Computed values

rocksalt AgCl by DFT-LDA -> computed VBM–CBM gap 0.3 eV; vs experiment: band gap 3.2 eV (298 K)
zincblende BiGa(110) surface, film 6.7 angstroms in thickness by DFT (PBEsol) -> computed VBM–CBM gap 0.0 eV
Cd3HgZnTe5 (cadmium mercury zinc telluride) [P1] by B3LYP -> computed VBM–CBM gap 1.6 eV
GeO2, film with its surfaces parallel to the (101) planes, ca. 7 Å thick by HSE06 hybrid DFT -> computed VBM–CBM gap 4.1 eV
PdAu, (001) film, about 12 Å thick ({111} on the underlying cubic axes), with Pt for the outermost Pd by DFT (PBEsol) -> computed VBM–CBM gap 0.0 eV
GaInPAs(100) surface [Pmn21], film 6.2 angstroms in thickness by DFT-LDA -> computed VBM–CBM gap 0.6 eV
InBNP(11-20) surface [R3m], film 5.1 angstroms in thickness by HSE06 hybrid DFT -> computed VBM–CBM gap 0.6 eV
Zn4S2SeTe [Cm], (010) surface, 6.1 Å film by HSE06@PBE -> computed VBM–CBM gap 3.0 eV
Sn2Ge6TeSSe6 [Cm] by PBE+rVV10L -> computed VBM–CBM gap 0.7 eV
BaHCl, film with its surfaces parallel to the (100) planes, ca. 9 Å thick by PBE+D3(BJ) -> computed VBM–CBM gap 3.6 eV
B3 MgO(110) surface, film 16.3 angstroms in thickness by HSE06+D3(BJ) -> computed VBM–CBM gap 4.5 eV; vs experiment: bulk MgO (rock-salt, Fm-3m): band gap 8.0 eV (approximate value)
γ-Y2Si2O7(010) surface [P21/c], film 5.4 angstroms in thickness by HSE06@PBE -> computed VBM–CBM gap 5.5 eV
intermetallic TiNb2Al8 [C2/m] by DFT (PBE) -> computed VBM–CBM gap 0.0 eV
AlInN2 (aluminum indium nitride) [Cm] by PBE+D3 -> computed VBM–CBM gap 1.5 eV; vs experiment: Al0.5In0.5N (alloy, wurtzite, P63mc): optical gap 2.56 eV (film, sputtered on sapphire, degenerate n-type 10^20-10^21 cm-3, Burstein-Moss shifted)
rhombohedral Bi(11-20) surface [R-3m], film 13.7 angstroms in thickness by WC -> computed VBM–CBM gap 0.0 eV; vs experiment: bulk Bi (R-3m): smallest direct gap 0.01 eV (0 K, L-point gap of a semimetal, indirect band overlap)
anatase-type ZrO2 by HSE06@PBE -> computed VBM–CBM gap 5.9 eV; vs experiment: ZrO2 (phase not stated): band gap 5.8 eV (gate oxide)